First-principles data

crystal	space group	case	method	cleavage energy per unit area [meV Å⁻²]	direction-averaged surface stress (tensile positive) [N/m]
(0001)-oriented CuBa surface	P6$_{3}$/mmc, No. 194	terminated by Ba over 2 Cu	r2SCAN+rVV10	39.9	0.1
(001)-oriented iodosyl sulfate surface	C2/c, No. 15	terminated by O over 2 O	r2SCAN+rVV10	20.3	0.1
(001)-oriented Bi$_{2}$CaF$_{12}$ surface	P-1, No. 2	terminated by F over F and BiF	r2SCAN+rVV10	19.5	0.0
(001)-oriented CrOF surface	Pmmn, No. 59	terminated by F over Cr	r2SCAN+U+rVV10	28.5	0.2
(0001)-oriented Ge$_{3}$As$_{2}$Te$_{6}$ surface	R-3m, No. 166	terminated by Te over As	r2SCAN+rVV10	20.7	0.3
(0001)-oriented Y$_{3}$C$_{2}$ surface	P-3m1, No. 164	terminated by Y over C	r2SCAN+rVV10	83.2	-0.2
monoclinic InSe	C2/m	(001) surface, ending in Se over In	r2SCAN+rVV10	29.5	0.7
(001)-oriented NaP$_{15}$ surface	P-1, No. 2	terminated by P over 2 P, 2 P, P and P	r2SCAN+rVV10	22.8	0.3
(010)-oriented beta-tin(II) sulfide surface	Cmcm, No. 63	terminated by Sn over S	r2SCAN+rVV10	32.5	0.0
alpha-PbO	P4/nmm	(001) surface, ending in Pb over 2 O	r2SCAN+rVV10	24.3	0.3
InSbS4	P2/m	(001) surface, ending in 2 S over InSb	r2SCAN+rVV10	18.3	0.1
(0001)-oriented PtSe surface	R-3m, No. 166	terminated by Se over Pt	r2SCAN+rVV10	41.0	0.2